DFT results

Calculations on the β-In0.25Ga1.75O3/β-Al1.5In0.5O3 interface, (001) orientation, at the in-plane lattice constant of β-Al1.5In0.5O3 with a dielectric-dependent hybrid with spin–orbit coupling yield an electron barrier from the first layer into the second of 0.947 eV, a computed first layer's gap of 4.863 eV and a computed second layer's gap of 6.105 eV.

Calculations on the ZnSe0.3125Te0.6875/In0.9375Ga0.0625P interface, (110) orientation, at the in-plane lattice constant of InP with HSE06 with spin–orbit coupling (remark: this method failed a lab check: barrier for electrons) yield an electron barrier from the first layer into the second of -0.765 eV.

With HSE06 with spin–orbit coupling, we obtain for the In0.1875Al0.8125Sb/In0.75Al0.25As0.0625Sb0.9375 interface, (110) orientation, at the in-plane lattice constant of InAs0.375Sb0.625 an electron barrier from the first layer into the second of -0.477 eV, a hole barrier from the first layer into the second of -0.190 eV, a computed first layer's gap of 1.171 eV and a computed second layer's gap of 0.505 eV.

Calculations on the K0.5Na0.5NbO3/SrHf0.5Ge0.5O3 interface, (001) orientation, at the in-plane lattice constant of KTa0.25Sb0.75O3 with a dielectric-dependent hybrid with spin–orbit coupling (remark: this method failed a lab check: barrier for electrons) yield an electron barrier from the first layer into the second of 3.657 eV.

With HSE06 with spin–orbit coupling, we obtain for the GaAs/In0.5Ga0.5As0.75P0.25 interface, (001) orientation, at the in-plane lattice constant of GaAs an electron barrier from the first layer into the second of -0.224 eV, a hole barrier from the first layer into the second of -0.051 eV, a computed first layer's gap of 1.304 eV and a computed second layer's gap of 1.030 eV.

Calculations on the Zn0.75Cd0.25S0.625Te0.375/Cd0.5625Mg0.4375S interface, (001) orientation, at the in-plane lattice constant of Cd0.5625Mg0.4375S with HSE06 with spin–orbit coupling yield an electron barrier from the first layer into the second of -0.157 eV, a hole barrier from the first layer into the second of 1.370 eV, a computed first layer's gap of 1.780 eV and a computed second layer's gap of 2.993 eV.

Calculations on the Si0.75Ge0.25/Si0.4375Ge0.5625 interface, (110) orientation, at the in-plane lattice constant of Si0.25Ge0.75 with HSE06 with spin–orbit coupling yield an electron barrier from the first layer into the second of 0.209 eV, a hole barrier from the first layer into the second of -0.168 eV, a computed first layer's gap of 0.917 eV and a computed second layer's gap of 0.958 eV.

With HSE06 with spin–orbit coupling, we obtain for the CdS0.125Te0.875/Cd0.625Mg0.375Se0.125Te0.875 interface, (001) orientation, at the in-plane lattice constant of CdTe an electron barrier from the first layer into the second of 0.420 eV, a hole barrier from the first layer into the second of 0.204 eV, a computed first layer's gap of 1.099 eV and a computed second layer's gap of 1.723 eV.

With HSE06 with spin–orbit coupling, we obtain for the Al0.4375Ga0.5625As/AlAs0.875Sb0.125 interface, (001) orientation, at the in-plane lattice constant of GaAs an electron barrier from the first layer into the second of -0.326 eV, a hole barrier from the first layer into the second of 0.034 eV, a computed first layer's gap of 1.916 eV and a computed second layer's gap of 1.624 eV.

With a dielectric-dependent hybrid with spin–orbit coupling, we obtain for the YAl0.5In0.5O3/LaAl0.75In0.25O3 interface, (001) orientation, at the in-plane lattice constant of LaAl0.75In0.25O3 (remark: this method failed a lab check: barrier for electrons) an electron barrier from the first layer into the second of 0.009 eV.

Calculations on the GaAs0.625P0.375/GaP interface, (110) orientation, at the in-plane lattice constant of GaAs0.1875P0.8125 with HSE06 with spin–orbit coupling yield an electron barrier from the first layer into the second of 0.045 eV, a hole barrier from the first layer into the second of 0.442 eV, a computed first layer's gap of 1.694 eV and a computed second layer's gap of 2.181 eV.

Calculations on the Zn0.625Mg0.375S0.5625Se0.4375/GaAs interface, (110) orientation, at the in-plane lattice constant of GaAs with HSE06 with spin–orbit coupling (remark: this method failed a lab check: barrier for electrons) yield an electron barrier from the first layer into the second of -0.128 eV.

With HSE06 with spin–orbit coupling, we obtain for the InP/In0.875Al0.125As0.0625P0.9375 interface, (001) orientation, at the in-plane lattice constant of InP an electron barrier from the first layer into the second of 0.136 eV, a hole barrier from the first layer into the second of -0.006 eV, a computed first layer's gap of 1.384 eV and a computed second layer's gap of 1.514 eV.

Calculations on In0.1875Ga0.8125Sb/In0.9375Ga0.0625As0.9375Sb0.0625 on GaSb(001) with HSE06 with spin–orbit coupling yield an electron barrier from the first layer into the second of -0.812 eV, a hole barrier from the first layer into the second of 0.559 eV, a computed first layer's gap of 0.425 eV and a computed second layer's gap of 0.173 eV.

With HSE06 with spin–orbit coupling, we obtain for the GaAs/AlAs0.5625P0.4375 interface, (110) orientation, at the in-plane lattice constant of GaAs an electron barrier from the first layer into the second of -0.045 eV, a hole barrier from the first layer into the second of 0.730 eV, a computed first layer's gap of 1.304 eV and a computed second layer's gap of 1.989 eV.

With HSE06 with spin–orbit coupling, we obtain for Al0.6875Ga0.3125As0.5Sb0.5/In0.75Al0.25As on InP(001) an electron barrier from the first layer into the second of -0.865 eV, a hole barrier from the first layer into the second of 0.182 eV, a computed first layer's gap of 1.562 eV and a computed second layer's gap of 0.878 eV.